DFT results

| Crystal | Space group | Method | Formation energy [eV per atom] |
|---|---|---|---|
| strontium silver fluoride (SrAgF5) | C2/c | r²SCAN | -2.4 |